First-principles data

Compound; Space group; Case; Theory; Remark; Result
c-silicon; -; Ge–vacancy pair (V_{Si}–Ge_{Si}), overall spin moment 0 μB when the defect charge is 0, 1 μB when it is -1, metastable arrangement when it is -1; HSE06 hybrid DFT; "the spin is unsure; such values missed their lab check"; "emission width at 0 K (electron capture at charge 0) 0.12 eV; emission width at 0 K (hole capture at charge -1) 0.11 eV"
monoclinic hafnium oxide; P21/c, #14; Cu replacing Hf, overall spin moment 2 μB when the defect charge is -1, 1 μB when it is -2, metastable arrangement when it is -2; HSE06 hybrid DFT; "the spin is unsure; such values missed their lab check"; emission width at 0 K (electron capture at charge -1) 0.53 eV
beta-silicon nitride; -; Pt replacing Si, total spin moment of 1 μB in the -1 charge state and 0 μB in the -2 charge state; DD-r2SCAN; "the spin is unsure; a lower electronic state was found; such values missed their lab check"; "emission width at 0 K (electron capture at charge -1) 0.47 eV; emission width at 0 K (hole capture at charge -2) 0.50 eV"
4H-silicon carbide; -; Au interstitial, overall spin moment 1 μB when the defect charge is +2, 0 μB when it is +1, metastable arrangement when it is +1; HSE06 hybrid DFT; such values missed their lab check; emission width at 0 K (electron capture at charge +2) 0.32 eV
wurtzite gallium nitride; -; Li replacing Ga, total spin moment of 1 μB in the -1 charge state and 0 μB in the -2 charge state; HISS; such values missed their lab check; "emission width at 0 K (electron capture at charge -1) 0.49 eV; emission width at 0 K (hole capture at charge -2) 0.45 eV"
quartz (silica); P3221, #154; Mg replacing Si, total spin moment of 1 μB in the -1 charge state and 0 μB in the -2 charge state; HSE06 hybrid DFT; such values missed their lab check; "emission width at 0 K (electron capture at charge -1) 0.68 eV; emission width at 0 K (hole capture at charge -2) 0.51 eV"
wurtzite aluminum nitride; -; vacancy–Be complex (V_{Al}–Be_{Al}), total spin moment of 0 μB in the 0 charge state and 1 μB in the -1 charge state; HSE06 hybrid DFT; "the spin is unsure; may be a broken-symmetry spin state; such values missed their lab check"; "emission width at 0 K (electron capture at charge 0) 0.42 eV; emission width at 0 K (hole capture at charge -1) 0.53 eV"
zinc-blende gallium phosphide; F-43m, #216; Ru replacing Ga, total spin moment of 1 μB in the 0 charge state and 2 μB in the -1 charge state; HISS; "the spin is unsure; such values missed their lab check"; "emission width at 0 K (electron capture at charge 0) 0.16 eV; emission width at 0 K (hole capture at charge -1) 0.17 eV"